Calculations on HfWC [P31m] with LDA yield a density of states N(E) averaged over approximately EF ± 0.2 eV of 0.472 states/eV per atom.